At the PBEsol level, neutral Sb on the Ga site (SbGa) in GaBAsSb (No. 160) (periodic cell with 28 atoms) shows an average outward relaxation of the first-neighbor shell around the defect of 0.230 Å and a maximum host-atom displacement of 0.374 Å.
At the PBEsol level, Al-site Si (SiAl) in AlCsO2 (No. 141) ((001)-oriented, in-plane biaxial strain of -1%, 1 of 8 sites doped) shows a computed max. energy gap near E_F of 4.408 eV and a computed HOMO-LUMO gap of 0.000 eV.
According to PET-OMAD-S+D3(BJ) (machine-learned potential), Cd5Se2Te3(010) surface (No. 8) (film thickness 9.1 Å) has a specific surface energy of 0.49 J m-2.
At the PBE+D3 level, Al2GaInP3As (No. 6) (remark: doubtful: it includes the strain energy of another functional's geometry) shows an enthalpy of mixing ΔH_mix from the Pm end members Ga2Al2P3As and In2Al2P3As of 2.066 meV per atom.
At the PBE+D3(BJ) level, a sheet of MoSSe (P-3m1) (2 layers) shows a mean NN distance of 2.446 Å, an out-of-plane distance between the outermost atoms of 9.540 Å and an average layer-to-layer distance of 6.355 Å.
According to PBEsol, NiZr2(101) surface (No. 140) (film thickness 4.0 Å) has a mean NN distance of 2.493 Å, a film thickness (nucleus to nucleus) of 2.460 Å and a shortest interatomic distance of 2.423 Å.
According to WC, a neutral Li interstitial (Li_i) in Al2Ga5InN8 (No. 119) (32-atom supercell, elemental reference states) (remark: doubtful: it includes the strain energy of another functional's geometry) has a formation enthalpy of 1.95 eV.
According to PBE, the (001) surface of Ni3In2Sb2 (C2/m) (15.4 Å film) has a mean NN distance of 2.589 Å, a film thickness (nucleus to nucleus) of 13.57 Å and a shortest interatomic distance of 2.505 Å.